DFT results

r2SCAN predicts that YbCo2Si2 (I4/mmm) has an absorption cross section per particle volume (C_abs/V) for a small sphere immersed in water, 400 to 700 nm of 20 μm²/μm³ and an absorption cross section per particle volume (C_abs/V) for a small sphere immersed in water, 700 to 1350 nm of 6.1 μm²/μm³.
r2SCAN predicts that Ba₂AlTe₃O₁₂ (R-3m) has an absorption cross section per particle volume (C_abs/V) for a small sphere immersed in water, 400 to 700 nm of 0.57 μm²/μm³ and an absorption cross section per particle volume (C_abs/V) for a small sphere immersed in water, 700 to 1350 nm of 6.1 μm²/μm³.